| formula | space group | theory | result |
|---|---|---|---|
| Y4Ga2SnGe3 | Cm | r2SCAN | Ge–neighbour distance averaged over the 9 closest atoms 2.948 Å; Sn–neighbour distance averaged over the 9 closest atoms 3.010 Å |
| Mo₂Nb₄SiGe₃ | Amm2 | r2SCAN | Ge–neighbour distance averaged over the 9 closest atoms 2.650 Å |
| Pt₂Ti₄Si₃Ge | Amm2 | r2SCAN | Ge–neighbour distance averaged over the 9 closest atoms 2.605 Å |